DFT results

Q: What does LDA give for wurtzite GaN with 4.17% Mg and 4.17% Ge on the cation sublattice (no applied stress, one SQS realization with cell contents Ga₄₄Mg₂Ge₂N₄₈, uniformly poled (one domain)) (remark: the same calculation in r2SCAN+rVV10 missed its lab check)?
A: The piezoelectric constant d33 is 2.9 pm/V, the piezoelectric constant d31 is -1.5 pm/V, the piezoelectric constant d15 is -3.5 pm/V and the piezoelectric constant d33,f of a clamped film (along c) is 2.12 pm/V.

Task: estimate the B2GP-PLYP-D3(BJ)//ωB97X-D3(BJ) result for the gas-phase dissociative ionization e⁻ + Zr(NH2)2(NMe2) → Zr(NH2)2⁺ + NMe2 + 2 e⁻ (remark: not checked against measurements).
Answer: thermochemical threshold energy at 0 K 10.06 eV

Q: What does ωB97M-V//ωB97X-D3(BJ) give for the gas-phase dissociation Ta(NEt)Br3⁻ → Ta(NEt)Br2 + Br⁻ (remark: not checked against measurements)?
A: The dissociation energy at 0 K is 2.36 eV.

Q: What does ωB97M-V/SMD//B3LYP-D4 with no outer waters give for the [Ti(C₃H₆NO₂)(OH)₃(H₂O)] species in an aqueous medium (distorted octahedral, singlet, ligand bound by 1 amine N and 1 carboxyl O; ligand, in any protonation state: β-alaninate)?
A: The intrinsic atomic orbital charge on Ti is 1.46 e, the intrinsic atomic orbital charge on the β-alaninate ligand is -0.42 e, the mean intrinsic atomic orbital charge per hydroxide ligand is -0.39 e, the intrinsic atomic orbital charge on the water ligand is 0.14 e and the intrinsic atomic orbital charge on the most positive H is 0.431 e.

Q: What does r2SCAN+rVV10//rev-vdW-DF2 give for the reaction SiCl3N(CH3)2* → N(CH3)2* + SiCl3* on Si-terminated NiSi2(111) (remark: the same calculation in rev-vdW-DF2 missed its lab check; only an estimate, as no saddle converged; further bonds break past the saddle)?
A: The activation barrier from the adsorbed reactant is 0.73 eV and the energy of the transition state relative to the gas-phase reactant is 0.09 eV.

Task: estimate the r2SCAN+rVV10 result for the band of the rock of CH3 bonded to O (4 modes per cell) at the reacting site after the step Si-H* + Si(nPr)(OMe)3 → Si-Si(nPr)(OMe)2* + MeOH on Si(100)-(2×1), with one H on each dimer atom (1.2 nm² cell) (remark: the product may have lower forms).
Answer: harmonic wavenumber (intensity-weighted mean) 1194 cm-1 and harmonic wavenumber with D in place of H 926 cm-1

Task: estimate the r2SCAN + dilute-defect thermodynamics result for a Rhᵢ center in RhSi [Pnma] (interstitial void site, not a split interstitial, lowest-energy configuration found) (remark: not checked against measurements).
Answer: effective (Arrhenius) formation energy at 300 °C (stoichiometric crystal) 3.31 eV, effective (Arrhenius) formation energy at 300 °C (0.2 at.% excess Rh) 1.70 eV and effective (Arrhenius) formation energy at 300 °C (0.2 at.% excess Si) 4.81 eV

Task: estimate the CCSD(T)//ωB97X-D3(BJ) result for the gas-phase dissociation SiMeBr3 → SiMeBr2 + Br (remark: not checked against measurements).
Answer: bond dissociation energy at 0 K 3.94 eV

Q: What does r2SCAN on r2SCAN+rVV10 geometries give for a surface O atom (bonded to H and 2 Al, and to Hf of the adsorbate; donating 2 H bonds to O; level with the adsorbate-free surface's top heavy atom; O-Al 1.91 to 2.02 Å, O-adsorbate Hf 2.18 Å) beside the adsorbed product of the step O-H* + HfI4 → O-HfI3* + HI on hydroxylated α-Al₂O₃(0001) surface with 15.3 bridging OH groups per nm² (adsorbed at an areal density of 0.73/nm²) (remark: the product may have lower forms)?
A: The Bader charge of O (ground state) is -1.48 e and the Bader charge of O (with the core hole, counting its charge) is -0.95 e.

Task: estimate the rev-vdW-DF2 result for CH3C(N)CO adsorbed on Cu(111).
Answer: net Bader charge on the adsorbate -0.75 e, work function change on adsorption (one adsorbate per 0.9 nm²) -0.21 eV and highest harmonic wavenumber of the adsorbate 3043 cm-1

Q: What does r2SCAN+rVV10 give for an isolated Ti atom on suspended single-layer h-BN containing a V_B, strained 6% biaxially in tension (remark: not checked against measurements)?
A: The barrier to pass through the sheet from where it lands is 0.22 eV.

Task: estimate the ωB97M-V//ωB97X-D3(BJ) result for the gas-phase dissociation Co(CO)(NO)(NCMe)⁺ → Co(NO)(NCMe)⁺ (rearranged) + CO (NCMe: acetonitrile) (remark: not checked against measurements; far from the other functionals; spin-contaminated; a ground state's spin is unsure).
Answer: dissociation energy at 0 K 0.78 eV

Q: What does r2SCAN+rVV10 give for wurtzite AlN with In on 16.7% of the cation sites (stress-free, one quasi-random Al40In8N48 cell)?
A: The mean Born effective charge of Al (perpendicular to c) is 2.56 e, the mean Born effective charge of Al (along c) is 2.69 e, the mean Born effective charge of In (perpendicular to c) is 2.64 e, the mean Born effective charge of In (along c) is 2.88 e, the mean Born effective charge of N (perpendicular to c) is -2.57 e and the mean Born effective charge of N (along c) is -2.72 e.

Q: What does HISS give for N occupying the oxygen site in underdense a-InGaZnO₄ (ρ = 5.53 g cm⁻³) (E_F = E_C, with ½N₂ and ½O₂ as reference states) (remark: a learned potential made the glass; not checked against measurements, and a related check on crystals missed)?
A: The standard deviation over sites of the formation energy (charge +1) is 0.61 eV and the standard deviation over sites of the formation energy (charge -1) is 0.21 eV.

Task: estimate the RPBE result for a regular Ge-Ge bond site in the near-interface region of Ge(001) with a nitrided GeO₂ dielectric (1.1 Å into the Ge from interface 2, total charge 0, reaction: Ge-Ge + H2 → Ge-H + H-Ge) (remark: one path at one site in one model; not checked against measurements).
Answer: forward barrier 2.43 eV, reverse barrier 1.36 eV and reaction energy (final less initial state) 1.08 eV

Q: What does ωB97M-V//r2SCAN+rVV10 give for the ligand transfer F* + SiCl4 → Cl* + SiFCl3, which hands Cl to a top La atom (originally bonded to 9 F; already with 2 Cl in place of as many F) on (0001) LaF₃ surface (1.33 nm² surface cell) (remark: r2SCAN+rVV10 missed its lab check on barriers; a higher saddle may lie on the way; other bonds change too)?
A: The activation barrier (from the adsorbed state) is 0.61 eV, the transition-state energy (relative to the separated reactants) is -0.07 eV, the reverse barrier (from the adsorbed products) is 1.26 eV and the overall barrier (largest rise from any state to a later one, desorption included) is 0.70 eV.

Q: What does ωB97M-V/C-PCM//B3LYP-D4 give for the aqueous oxidation of the Si-H bond of Si-H on the dimer of a nine-atom cage cut from Si(100) and capped with H (a cluster model of silicon) by peracetic acid (3 additional explicit water molecules, 1 M etchant, single-step oxidation) (remark: this method missed its lab check; the change with temperature is unreliable; B3LYP-D4 and ωB97M-V disagree, so the saddle may be misplaced; probably too high, as this functional overestimates saddles with a long O-O bond)?
A: The log10 of the Eyring rate per bond in s⁻¹ (80 °C, 1 mol/L of etchant) is -10.3.

Task: estimate the HSE result for an O atom (bonded to 2 Hf at 1.94 to 1.97 Å with an angle of 148°; 1.5 Å into the amorphous HfO2 from the SiO2/HfO2 interface nearest the channel's upper face) in a stack of HfO₂/nitrided SiO₂/Si(001) (remark: one small model of the interface).
Answer: intrinsic-atomic-orbital (IAO) charge of O (ground state) -0.73 e

Task: estimate the transition-state theory on ωB97M-V//r2SCAN+rVV10 result for tricarbonyl(trimethylenemethane)ruthenium adsorbed on a full inhibitor layer of methanesulfonic acid (bound by MeSO3H + OH* → CH3SO3* + H2O; 3.4 per nm²) on amorphous SiO2 with 4.1 OH per nm² (1.45 nm² cell) (remark: not checked against measurements; one patch of a glass that a learned potential made; the slab has a lower form; with estimated vibrations).
Answer: Arrhenius activation energy of molecular desorption (250 °C) 0.61 eV, log10 of the rate constant of molecular desorption in s⁻¹ (150 °C) 10.3, log10 of the rate constant of molecular desorption in s⁻¹ (250 °C) 11.7 and log10 of the rate constant of molecular desorption in s⁻¹ (350 °C) 12.6

Task: estimate the r²SCAN result for interstitial H in amorphous In-Ga-Zn oxide (In:Ga:Zn = 2:1:1) (171-atom sample no. 2) (remark: a learned potential made the glass; the activation energy is too high, to judge by measurements).
Answer: long-range migration barrier from the deepest site (charge +1) 1.20 eV

Task: estimate the HSE result for a Cuᵢ center in α-GaN (defect charge of +1).
Answer: distance from Cu to N (the 3 nearest N) 2.00 Å, stretching force constant between Cu and N (the 3 nearest N) 6.6 eV/Å², distance from Cu to Ga (the 6 nearest Ga) 2.38 Å and stretching force constant between Cu and Ga (the 6 nearest Ga) 5.4 eV/Å²

Task: estimate the HSE result for a Pt_{Zn} center in wurtzite ZnO [P6₃mc] (remark: spin-orbit coupling matters here, and is left out; less sure for a partly filled d or f shell; the host's gap may be too narrow).
Answer: transition level above valence band (+2/+1) 0.73 eV, transition level below conduction band (+2/+1) 1.81 eV, transition level above valence band (+1/0) 1.93 eV, transition level below conduction band (+1/0) 0.61 eV, transition level above valence band (0/-1) 2.38 eV and transition level below conduction band (0/-1) 0.16 eV

Q: What does HSE06 ΔSCF give for the mean line of the regular O atoms inside the amorphous SiO2 in a stack of amorphous SiO₂ with an amorphous ZrO₂ overlayer (remark: one small model of the interface; includes this model's interface dipole)?
A: The core-level O 1s binding-energy shift (relative to the mean line inside the amorphous ZrO2) is 1.91 eV.

Q: What does LAK on r2SCAN geometries give for an O atom (bonded to 1 In and 2 Ga; 3.63 Å from the defect) at interstitial H (charge -1; as H on metal; nearest metals In at 1.8 Å, Ga at 2.3 Å, Ga at 2.9 Å, In at 3.0 Å and Ga at 3.2 Å) in indium gallium oxide (amorphous, 1 In per 1 Ga) (remark: such values missed their lab check; a learned potential made the glass; usually not the lowest form at this charge)?
A: The quadrupole coupling C_Q of ¹⁷O is 6.47 MHz.